Computed values

- Nb2PtAl3 [R-3m, rhombohedral]: PBEsol+SOC formation enthalpy -0.65 eV atom⁻¹
- MgAg2GeSe4 [Ama2, orthorhombic]: HSE06 hybrid DFT average volume per atom 26.1 Å3/atom